Computed values

diffusion of subsurface P toward the Cu(100) surface, phosphorus at 1.7 atoms/nm², subsurface-to-surface, from the lowest-energy site 2.15–4.3 Å deep to the lowest-energy surface site
functional: BEEF-vdW on rescaled rev-vdW-DF2 geometries
remark: not checked against measurements; the saddle leads to a state with a displaced host atom
ZPE-uncorrected overall barrier: 0.18 eV

N diffusion into the Sc-terminated ScSi(010) surface, axes c < a < b, the most weakly bound atom of an adsorbed layer of 10.3 N atoms/nm² (6 per cell), with the others left on the surface, from its most stable site up to 2.15 Å deep to that 2.15 to 4.3 Å deep
functional: BEEF-vdW on rescaled rev-vdW-DF2 geometries
remark: not checked against measurements
ZPE-uncorrected overall barrier: 1.28 eV